Simulation summary

According to r2SCAN+U, a random mixed crystal of YCr₀.₇₅Mn₀.₂₅O₃ (Pnma, orthorhombic) has an E_form of -3.17 eV atom⁻¹. At the r2SCAN level, Mg₂TaN₃ (C2/m, monoclinic) shows an E_form of -1.32 eV atom⁻¹. At the r2SCAN+rVV10 level, a random mixed crystal of CdGe₀.₈₇₅Si₀.₁₂₅As₂ (I4̄2d, tetragonal) shows an E_form of -0.14 eV atom⁻¹. According to r2SCAN, half-Heusler MgCuSb has an E_form of -0.34 eV atom⁻¹. According to r2SCAN, Sc₂W₃O₁₂ (scandium tungstate) (Pbcn, orthorhombic) has an E_form of -2.79 eV atom⁻¹. In experiments on it, the formation enthalpy is -4657 kJ/mol, or -2.839 eV/atom. According to r2SCAN, a random mixed crystal of Fe₀.₂₅Mn₀.₇₅Al₆ (Cmcm, orthorhombic) has an E_form of -0.12 eV atom⁻¹. According to r2SCAN+U, a random alloy of Y0.375Gd0.625TiO3 (Pnma) has an E_form of -3.57 eV atom⁻¹. According to r2SCAN, MgP₂O₆ (magnesium metaphosphate) (C2/c, monoclinic) has an E_form of -2.59 eV atom⁻¹. At the r2SCAN+rVV10 level, a random mixed crystal of Ti₀.₃₆₇Zr₀.₆₃₃S₃ (P2₁/m, monoclinic) shows an E_form of -1.33 eV atom⁻¹. At the r2SCAN+rVV10 level, C₉H₆CoN₆O₂ (C2/m, monoclinic) shows an E_form of -0.08 eV atom⁻¹. At the r2SCAN level, a random mixed crystal of Sc₀.₂₅Zr₀.₇₅Ni₂Sn (Fm3̄m, cubic) shows an E_form of -0.51 eV atom⁻¹. At the r2SCAN+U level, schafarzikite-type NiSb₂O₄ shows an E_form of -1.45 eV atom⁻¹. According to r2SCAN, Sc₅SiSe₄ (I4/m, tetragonal) has an E_form of -1.67 eV atom⁻¹. At the r2SCAN+rVV10 level, C₉H₆DyN₃O₇ (P1̄, triclinic) shows an E_form of -0.85 eV atom⁻¹. At the r2SCAN level, Hf3MoC4 (R-3m) shows an E_form of -0.80 eV atom⁻¹. At the r2SCAN+rVV10 level, a random mixed crystal of InGaSe (37.5% In) (R3m, rhombohedral) shows an E_form of -0.66 eV atom⁻¹. At the r2SCAN+rVV10 level, LiAl(NH₂)₄ (lithium aluminium amide) (P2₁/c, monoclinic) shows an E_form of -0.62 eV atom⁻¹. At the r2SCAN+rVV10 level, a random mixed crystal of GaSbAs (62.2% As) (F4̄3m, cubic) shows an E_form of -0.33 eV atom⁻¹. According to r2SCAN, a random alloy of In2Si1.5Ge0.5O7 (C2/m) has an E_form of -2.34 eV atom⁻¹. At the r2SCAN level, a random alloy of Sc2.25Zr0.75Fe2Si3 (Cmcm) shows an E_form of -0.68 eV atom⁻¹. According to r2SCAN+rVV10, NiSc₇Br₁₂ (R3̄, rhombohedral) has an E_form of -1.70 eV atom⁻¹. At the r2SCAN+U level, a random mixed crystal of Ni₀.₅Zn₀.₅CO₃ (R3̄c, rhombohedral) shows an E_form of -1.58 eV atom⁻¹. According to r2SCAN, MnMoN₂ (P6₃/mmc, hexagonal) has an E_form of -0.65 eV atom⁻¹. At the r2SCAN+U level, a random alloy of BaMo0.2Zr0.8(PO4)2 (C2/m) shows an E_form of -3.08 eV atom⁻¹.